DFT results

Neutral V_In (site 3 of 4) in ordered BaIn₂.₅Al₁.₅ (P-4m2) (30-atom cell, from the pure elements) was studied in r²SCAN, where its ΔE_f equals 1.32 eV.
Neutral V_Ag (site 1 of 2) in AgSbTe₂ (silver antimony telluride) (P-3m1) (36-atom cell, from the pure elements) was studied in r²SCAN+SOC (remark: doubtful: it includes the strain energy of another functional's geometry), where its ΔE_f equals 0.45 eV.
Neutral Al_P (site 3 of 4) in In₅AlP₆ (Pmm2) (24-atom cell, from the pure elements) was studied in SevenNet-l3i5 (machine-learned potential), where its ΔE_f equals 1.76 eV.
Neutral V_Rb (11-fold site) in Rb₂CoI₄ (P2₁/m) (28-atom cell, from the pure elements) was studied in GGA-PBEsol, where its ΔE_f equals 3.17 eV.